Within LDA, the (110) monoclinic Sc$_{8}$FeCu$_{2}$ surface (C2/m) (8.9 Å film) (remark: doubtful: it includes the strain energy of another functional's geometry) is found to have an E$_{surf}$ of 1.54 J m-2. the (100) tetragonal Zr$_{4}$Ag$_{3}$ surface (I4/mmm) (5.0 Å film) was studied in r²SCAN+SOC (remark: doubtful: it includes the strain energy of another functional's geometry), where its E$_{surf}$ equals 1.75 J m-2. the (101) tetragonal V$_{8}$W surface (I4/mmm) (11.3 Å film) was studied in r²SCAN+SOC, where its E$_{surf}$ equals 2.85 J m-2. Within PBEsol, the (001) tetragonal ZnAs$_{2}$ surface (P4$_{3}$2$_{1}$2) (19.3 Å film) is found to have an E$_{surf}$ of 0.43 J m-2. Within WC, the (010) monoclinic Sr$_{2}$ZnGeN surface (P2$_{1}$/m) (9.4 Å film) (remark: doubtful: it includes the strain energy of another functional's geometry) is found to have an E$_{surf}$ of 0.93 J m-2. Within WC, the (0001) rhombohedral MgAg$_{4}$Al$_{2}$ surface (R$\bar{3}$m) (13.9 Å film) (remark: doubtful: it includes the strain energy of another functional's geometry) is found to have an E$_{surf}$ of 0.80 J m-2. Within r²SCAN, the (100) tetragonal SrRhSn surface (P4/nmm) (13.4 Å film) is found to have an E$_{surf}$ of 0.71 J m-2. The (11-20) surface of Hf2TaC2N (P3m1) (4.8 Å film) was studied in HSE06 (remark: doubtful: it includes the strain energy of another functional's geometry), where its E$_{surf}$ equals 3.59 J m-2. The (001) surface of CuSnBiSe3 (P21/m) (8.8 Å film) was studied in BEEF-vdW (remark: doubtful: it includes the strain energy of another functional's geometry), where its E$_{surf}$ equals 0.21 J m-2. the (101) tetragonal Mg$_{4}$Pd$_{5}$Bi surface (P4/mmm) (9.5 Å film) was studied in PBEsol, where its E$_{surf}$ equals 1.41 J m-2. the (100) alpha-USi$_{2}$ surface (5.8 Å film) was studied in MACE-MPA-0 (machine-learned potential), where its E$_{surf}$ equals 1.53 J m-2. the (11$\bar{2}$0) trigonal BaSr$_{2}$Ca$_{4}$ surface (P3m1) (4.0 Å film) was studied in AM05 (remark: doubtful: it includes the strain energy of another functional's geometry), where its E$_{surf}$ equals 0.65 J m-2. the (110) tetragonal BaPdZnSb$_{2}$ surface (P4/nmm) (4.8 Å film) was studied in r²SCAN (remark: doubtful: it includes the strain energy of another functional's geometry), where its E$_{surf}$ equals 0.64 J m-2. Within WC, the (110) surface of AuAg4 (I4/m) (13.6 Å film) (remark: doubtful: it includes the strain energy of another functional's geometry) is found to have an E$_{surf}$ of 1.28 J m-2. Within TM, the (001) monoclinic NiCo$_{2}$Se$_{4}$ surface (C2/m) (15.8 Å film) (remark: doubtful: it includes the strain energy of another functional's geometry) is found to have an E$_{surf}$ of 1.41 J m-2. the (110) tetragonal Ru$_{3}$Pt$_{5}$ surface (P4/mmm) (7.7 Å film) was studied in PET-OMat-S (machine-learned potential), where its E$_{surf}$ equals 2.31 J m-2. the (001) LiTiSi$_{2}$O$_{6}$ pyroxene surface (5.0 Å film) was studied in HSE06, where its E$_{surf}$ equals 1.81 J m-2. Within PBEsol, the (100) monoclinic WMo$_{10}$ surface (C2/m) (9.5 Å film) is found to have an E$_{surf}$ of 3.37 J m-2. Within rev-vdW-DF2, the (100) monoclinic LaPtGe$_{3}$ surface (P2/m) (12.7 Å film) (remark: doubtful: it includes the strain energy of another functional's geometry) is found to have an E$_{surf}$ of 1.14 J m-2. Within PET-OMat-S (machine-learned potential), the (100) monoclinic LaRhSi$_{2}$ surface (P2$_{1}$/m) (8.8 Å film) is found to have an E$_{surf}$ of 1.10 J m-2. The (10-10) surface of Pd3Au3Ga2 (P-62m) (18.3 Å film) was studied in PET-MAD-S 1.6 (machine-learned potential), where its E$_{surf}$ equals 1.25 J m-2. Within PET-OMat-S (machine-learned potential), the (110) tetragonal Pt$_{5}$Al surface (P4/mmm) (3.9 Å film) is found to have an E$_{surf}$ of 1.72 J m-2. the (100) orthorhombic AuGa surface (Pnma) (6.1 Å film) was studied in r²SCAN, where its E$_{surf}$ equals 0.87 J m-2. Within GAM, the (11-20) surface of Li2TiN2 (P-3m1) (6.1 Å film) is found to have an E$_{surf}$ of 0.93 J m-2. the (001) tetragonal VCr$_{2}$ surface (I4/mmm) (4.3 Å film) was studied in PBEsol (remark: doubtful), where its E$_{surf}$ equals 3.92 J m-2. The (100) surface of MgAc2O4 (I4/mmm) (9.8 Å film) was studied in r²SCAN, where its E$_{surf}$ equals 1.24 J m-2. Within PBEsol, the (100) monoclinic NaNiO$_{2}$ surface (5.0 Å film) is found to have an E$_{surf}$ of 0.82 J m-2. the (10$\bar{1}$0) trigonal NaTl$_{2}$CrCl$_{6}$ surface (P$\bar{3}$m1) (17.9 Å film) was studied in r²SCAN, where its E$_{surf}$ equals 0.10 J m-2. Within SG4, the (001) monoclinic KICl$_{2}$ surface (C2/c) (17.3 Å film) is found to have an E$_{surf}$ of 0.04 J m-2. the (110) tetragonal Sc$_{5}$Sb$_{4}$S surface (I4/mmm) (11.4 Å film) was studied in optB88-vdW (remark: doubtful: it includes the strain energy of another functional's geometry), where its E$_{surf}$ equals 0.59 J m-2. Within PBEsol, the (100) orthorhombic WRh surface (Pmma) (11.0 Å film) is found to have an E$_{surf}$ of 2.85 J m-2. Within r²SCAN+D3(BJ)-ATM+SOC, the (001) surface of Nb2VC2 (C2/m) (16.5 Å film) is found to have an E$_{surf}$ of 3.01 J m-2.